At the DFT-PBEsol level, the (10-10) facet of CoCu [P-3m1] (8.6 Å thin film) shows a magnetic moment of 0.8 Bohr magnetons per atom.

At the PET-OMat-S (machine-learned potential) level, the (010) facet of Sc2AlN3 [C2/c] (13.9 Å thin film) shows an E_surf of 2.4 J/m2.

At the DFT-PBEsol level, the (11-20) facet of CoNiCu2Al6 [P3m1] (6.1 Å thin film) (remark: doubtful) shows a mean density of states in a window of roughly ±0.2 eV centred on EF of 0.483 states/eV per atom.

At the DFT-HSE06 level, the (10-10) facet of MgZnSe2 [P6_3mc] (3.6 Å thin film) shows a calculated minimum direct energy gap of 3.496 eV.